Computed values

GaAs (F-43m), ordered alloy with Al on 1 of 8 Ga sites, neutral Ga7AlAs8 cell of symmetry F-43m, in tension along [111], other stresses relaxed | r2SCAN | separation of the gallium–arsenic neighbours most extended by the load at 0% applied tensile strain: 2.457 Å | separation of the gallium–arsenic neighbours most extended by the load at 1% applied tensile strain: 2.472 Å | separation of the gallium–arsenic neighbours most extended by the load at 2.5% applied tensile strain: 2.497 Å | separation of the gallium–arsenic neighbours most extended by the load at 5% applied tensile strain: 2.543 Å | separation of the gallium–arsenic neighbours most extended by the load at 7.5% applied tensile strain: 2.595 Å | separation of the gallium–arsenic neighbours most extended by the load at 10% applied tensile strain: 2.658 Å